IrAl (Pm-3m), free-standing 0.43 nm thick (111) film, 5 atomic layers, both faces Al-terminated
functional: RPBE on rescaled r2SCAN geometries
density of states at the Fermi level: 0.808 states/(eV atom)

the gas-phase reaction B(OMe)3 + HF → BF(OMe)2 + MeOH
functional: ωB97M-V//PBE0-D3(BJ)
remark: not checked against measurements
reaction enthalpy change, ΔH_rxn (298 K): -11.7 kJ mol⁻¹
reaction Gibbs free energy at 298 K and 1 bar: -23 kJ mol⁻¹
reaction Gibbs free energy at 500 K and 1 bar: -31 kJ mol⁻¹
reaction Gibbs free energy at 700 K and 1 bar: -39 kJ mol⁻¹

gaseous Mo(C6H6)⁻, doublet, anion of: (benzene)molybdenum
functional: B2GP-PLYP-D3(BJ)//ωB97X-D3(BJ)
ΔE_elec (quartet − doublet): 0.49 eV

AlH2(CH3)(ads) on CoAl(110) with Al/Co termination
functional: optB88-vdW//rev-vdW-DF2
remark: the same calculation in rev-vdW-DF2 missed its lab check on binding energies
adsorption Gibbs free energy ΔG_ads(T, p) at T = 200 °C and p = 10 Pa, harmonic approximation: -2.30 eV
adsorption Gibbs free energy ΔG_ads(T, p) at T = 300 °C and p = 10 Pa, harmonic approximation: -2.06 eV
adsorption Gibbs free energy ΔG_ads(T, p) at T = 400 °C and p = 10 Pa, harmonic approximation: -1.82 eV

OH-terminated amorphous Al2O3 (7.2 OH nm⁻²), N atom (bonded to 2 C and Si, and to Al of the surface) of intact adsorbed SiMe3(NMe2), 0.90 nm⁻² coverage
functional: r2SCAN ΔSCF on r2SCAN+rVV10 geometries
remark: its lab check passed, but had no case like this; one small patch, and a learned potential made the glass; the surface is metastable, as it has a lower form
EB(N 1s) (adsorbate-free surface E_vac = 0, calibrated to one experimental line): 404.90 eV

OH-terminated amorphous HfO2 (6.7 OH nm⁻²), N atom (bonded to H, N and C; donating an H bond to O) of intact adsorbed benzotriazole, 0.84 nm⁻² coverage
functional: PBEsol ΔSCF on r2SCAN+rVV10 geometries
remark: not checked against measurements; one small patch, and a learned potential made the glass
core-level N 1s binding-energy shift (relative to N bonded to H, C and N in gaseous benzotriazole): -1.24 eV

gaseous SnF4(NH2Me)
functional: PBE0-D3(BJ)
smallest Sn-F interatomic distance, central atom to ligand: 1.896 Å
d_max(Sn-F), center to ligand: 1.913 Å
r(Sn-N) between the central atom and the ligand: 2.246 Å
intrinsic atomic orbital charge on the central Sn: 2.12 e
Bader charge of the central Sn atom: 2.70 e

In(acac)3 adsorbed on fluorinated bixbyite In2O3(111), with 10.1 F per nm², coverage 0.56 per nm², intact
functional: RPBE-D3//r2SCAN+rVV10
remark: not checked against measurements; partly dissociated, with a bond stretched by over 18%; one of several forms of this termination
adsorption energy, defined as E(adsorbate/surface) − E(surface) − E(free adsorbate): -1.34 eV

Si-Si bond cleavage in SiH2(OH)-SiH(SiH3)2 (a cluster model of silicon) by HF2⁻ in aqueous solution, extra explicit waters: 3, etchant: 1 M, mechanism: associative
functional: ωB97M-V/SMD//B3LYP-D4
remark: this method missed its lab check; the change with temperature is unreliable
Gibbs energy of activation at 80 °C taken as the largest increase from the reactants or any preceding minimum: 60.4 kJ mol⁻¹
common logarithm of the transition-state theory (TST) rate per bond per second in 1 molar etchant at 80 °C: 3.9

indium gallium oxide (amorphous, 2 In per 1 Ga), In atom (neighbours O at 2.08, 2.12, 2.13, 2.27, 2.34 and 2.38 Å; H at 2.12 Å; nearest metal Ga at 3.07 Å; 2.12 Å from the defect) at interstitial H (charge 0; as H on metal; nearest metals In at 2.1 Å, Ga at 2.7 Å, In at 2.8 Å, In at 3.2 Å and Ga at 3.2 Å)
functional: LAK on r2SCAN geometries
remark: a learned potential made the glass; the structure isn't a minimum in HSE06; the isotropic part lacks core polarization; this form is never the stable one in HSE06
¹¹⁵In hyperfine tensor average (Axx + Ayy + Azz)/3: -175 MHz
weakest principal hyperfine coupling to the indium-115 nucleus: -153 MHz
intermediate-magnitude principal value of the ¹¹⁵In hyperfine tensor: -183 MHz
principal ¹¹⁵In hyperfine coupling constant of greatest magnitude: -188 MHz

TiC (titanium carbide) (Fm-3m), interstitial B diffusion, rate-limiting transition state for 3D diffusion, B adjacent to 2 C
functional: r²SCAN
ħω of B (softer of two modes perpendicular to the path, fixed host): 121 meV
upper local-mode energy ħω_⊥ of boron transverse to the path (frozen host): 144 meV

gas-phase dissociative electron attachment e⁻ + tfac → CH3C(O)CHCO + CF3⁻, parent molecule: the neutral radical of the trifluoroacetylacetonato ligand
functional: r2SCAN-D4//ωB97X-D3(BJ)
remark: not checked against measurements
0 K thermochemical threshold energy: -0.41 eV

a-In-Ga-Zn-O (In:Ga:Zn = 2:3:1) containing an O_i defect
functional: HSE06
remark: a learned potential made the glass; not checked against measurements, and a related check on crystals missed
σ[ε(0/-2)], site-to-site: 0.24 eV
RMS deviation of E(0/-2) − EV from its site average: 0.25 eV

amorphous SiO2 surface with an OH density of 4.1 nm⁻², butylphosphonic acid adsorbed, slab cell with a surface area of 1.45 nm²
functional: HSE06-D3(BJ)//r2SCAN+rVV10
remark: not checked against measurements; one patch of a glass that a learned potential made; the slab has a lower form
molecular adsorption energy (negative if bound): -1.70 eV

a-In-Ga-Zn-O (In:Ga:Zn = 5:1:3) containing an H_i defect, realization no. 5 of the 168-atom cell
functional: HSE06 (relaxed in HSE06)
remark: a learned potential made the glass; not checked against measurements; the RPA puts such levels lower in energy
(+1/-1) CTL below the CBM (minimum-energy site for each charge, hydridic H only at -1): -1.31 eV
depth of the thermodynamic transition level ε(+1/-1) below the CBM, using the most stable site for each charge: -0.96 eV

hydrogenated amorphous silicon, with 10% H (modelled as H12Si108), one NO molecule, at one cell's lowest site, centred 2.53 Å from the nearest atom of the undisturbed glass, closest contact N to Si 2.02 Å, at rest
functional: r2SCAN+rVV10
remark: a learned potential made the glass; the search can miss sites where the gas takes an electron or reacts; for the intact gas, which may also react with the glass; the gas is partly an ion, which semilocal DFT favours
ω_harm of the guest (highest mode, fixed host): 1470 1/cm
harmonic vibrational frequency of the guest's 2nd highest mode with the glass atoms frozen: 370 1/cm
3rd highest guest harmonic frequency in the frozen-host approximation: 240 1/cm
ω_harm of the guest (4th highest mode, fixed host): 180 1/cm
ω_harm of the guest (5th highest mode, fixed host): 140 1/cm
ω_harm of the guest (6th highest mode, fixed host): 90 1/cm

ZnSe (zinc selenide), Mg replacing Zn
functional: DD-RSH-CAM
shortest Mg–Se bond length, q = 0: 2.51 Å
off-center displacement of Mg (charge state 0): 0.02 Å

N_O in a-InGaZnO4 (cooling rate 3 K/ps), O site with bonds of 1.85 Å to Ga, 1.97 and 2.14 Å to Zn and 2.21 Å to In before substitution
functional: DD-PBE0
remark: a learned potential made the glass; not checked against measurements, and a related check on crystals missed; a single hole may be bound too weakly; one site in one model; includes a lasting rearrangement of the glass
(+1/0) level's depth below the conduction band minimum: 1.58 eV
(+1/0) level relative to the valence band maximum: 1.90 eV

step AlI* + H* ⟶ HI* + Al* on the mixed Al/Sc-terminated Al3Sc(111) slab
functional: harmonic transition-state theory on RPBE//rev-vdW-DF2
remark: only an estimate, as no saddle converged
log10 of the forward rate constant in s⁻¹ at 200 °C, per site at unit coverages: -9.1
log10 of the forward rate constant in s⁻¹ at 300 °C, per site at unit coverages: -5.3
log10 of the forward rate constant in s⁻¹ at 400 °C, per site at unit coverages: -2.6
log10 of the site-normalized backward rate constant in s⁻¹ at unit coverages, 300 °C: 9.2

gaseous Fe(iPr-amd), name: (N,N'-diisopropylacetamidinato)iron
functional: binary-encounter-Bethe (BEB) theory on Hartree-Fock orbitals with an ωB97M-V threshold
remark: not checked against measurements; Hartree-Fock's electronic state may differ from DFT's; a ground state's spin is unsure
total electron ionization (EI) cross-section maximum: 27.2 Å²
electron energy at the peak of the ionisation cross section: 77 eV

wurtzite AlN with B on 4.17% of the cation sites, (0001) film at -2% biaxial strain, one quasi-random Al46B2N48 cell, single domain
functional: PBEsol
remark: not checked against measurements
e33 piezoelectric coefficient: 1.18 C/m²
e31 piezoelectric coefficient: -0.73 C/m²
e15 piezoelectric coefficient: -0.47 C/m²
effective piezoelectric stress coefficient e31,f of a clamped film: -1.05 C/m²

atomic C adsorbed on Mo(110) precovered with 10.7 O per nm², 1.12 nm² cell
functional: optB88-vdW//rev-vdW-DF2
remark: the same calculation in rev-vdW-DF2 missed its lab check on clean surfaces; the layer has a lower arrangement that the search missed
formation energy referenced to gas-phase CH4 and H2: 1.13 eV
shift in adsorption energy vs. the clean surface (positive if weaker): 0.20 eV

Mo adatom on freestanding O-doped divacancy graphene with 4 O atoms substituted at the vacancy edge, adsorption site, 70-atom periodic sheet
functional: r2SCAN+rVV10
work function on the side with the atom: 3.96 eV

the reaction Ni(C2H5)Cl* + H* → NiCl* + C2H6* on Al/Ni-terminated NiAl(110)
functional: harmonic transition-state theory on r2SCAN+rVV10//rev-vdW-DF2
remark: the same calculation in rev-vdW-DF2 missed its lab check on barriers; the saddle is only one stage's, and another may be higher; DFT didn't follow the whole path
log10 of the forward rate constant in s⁻¹ at 200 °C, per site at unit coverages: 8.4
log10 of the forward rate constant in s⁻¹ at 300 °C, per site at unit coverages: 9.3
log10 of the forward rate constant in s⁻¹ at 400 °C, per site at unit coverages: 9.8
log10 of the site-normalized backward rate constant in s⁻¹ at unit coverages, 300 °C: 9.1

one Xe atom on free-standing graphene with a six-atom hole (one ring) whose 6 rim atoms each carry one H
functional: HSE06-D3(BJ) on r2SCAN+rVV10 geometries
remark: r2SCAN+rVV10 missed its lab check on the few such cases measured
Ead at the equilibrium physisorption distance (negative means bound): -0.235 eV

unsupported (100) nanosheet comprising 8 cationic layers of t-ZrO2 (P42/nmc), hkl in the 3.6 × 3.6 × 5.2 Å cell setting, 3 HCl/37 Å² adsorbed on each face
functional: r2SCAN+rVV10
remark: not checked against measurements
cation layer 1 effective coordination number (layers numbered from the surface, mean of top and bottom): 6.4
cation layer 2 effective coordination number (layers numbered from the surface, mean of top and bottom): 7.0
cation layer 3 effective coordination number (layers numbered from the surface, mean of top and bottom): 6.75
cation layer 4 effective coordination number (layers numbered from the surface, mean of top and bottom): 6.7

first intermediate in the aqueous cleavage of the Ge-Ge bond of Ge(OH)3-GeH3 (a cluster model of germanium) by OH⁻, 3 further explicit waters, etchant at 1 mol/L, associative path; at this point: adduct
functional: ωB97M-V/SMD//B3LYP-D4
Ge-Ge WBO (bond to leaving group): 0.88
IAO charge on the central Ge atom: 1.35 e
IAO partial charge of the leaving germanium atom: 0.19 e

adsorbed C2H4 on Si-terminated TaSi2(10-12)
functional: optB88-vdW//rev-vdW-DF2
remark: the same calculation in rev-vdW-DF2 missed its lab check
energy of adsorption (negative = exothermic): -1.00 eV
formation energy referenced to gas-phase CH4 and H2: 1.31 eV

Ni adatom on Ni/Si-terminated fluorite NiSi2(331), unreconstructed, termination with the lowest surface energy
functional: RPBE + transition-state theory with r2SCAN vibrations
remark: the same calculation in r2SCAN missed its lab check on pure metals' adatoms; a lower path may exist; this ideal face wouldn't be stable in equilibrium
log10 of the defect diffusion coefficient in cm²/s at 300 °C perpendicular to [-110]: -18.9

Σ33 (441)[1-10] symmetric tilt grain boundary in fcc Au
functional: r²SCAN
nearest-neighbor Au-Au distance (shortest): 2.68 Å

dangling bond on nitrogen bridging two silicon atoms, with fluorine introduced, near the interface of a Si4O5N2 film on (001)-oriented Si, a-Si4O5N2 side of interface 2, d = 4.5 Å
functional: HSE06
remark: one site in one model; shallow levels aren't counted; a lower structure may be missing
thermodynamically stable charge state across the entire band gap of Si: 0.00 e

gas-phase reaction GaMe3(NHMe2) → GaMe3 + HNMe2
functional: a collision-limit estimate on ωB97M(2)//PBE0-D3(BJ)
remark: not checked against measurements
log10(k∞,max/s⁻¹) at 200 °C: 8.9
log10(k∞,max/s⁻¹) at 300 °C: 10.5
log10(k∞,max/s⁻¹) at 400 °C: 11.6